Si(CH3)(NH2)2(NHSiH3) + H2O → Si(OH)(CH3)(NH2)2 + SiH3(NH2) (in water), undissociated solutes at 1 mol L⁻¹ in pure water, no explicit solvent molecules
functional: PBE0-D3(BJ)/SMD//B3LYP-D4
remark: checked against only a few measurements
reaction free energy at 25 °C: -37.9 kJ/mol